1. monoclinic (P21/c) HfO2 with Mg on 3.12% of the cation sites and compensating vacancies on 1.56% of the O sites, clamped to the polar phase's (111) plane at +2% biaxial strain, in its own lowest orientation, one quasi-random Hf31MgO63 cell: HSE06 on r²SCAN+rVV10 geometries (remark: not checked against measurements) theoretical band gap E_g (counting any defect levels) 5.47 eV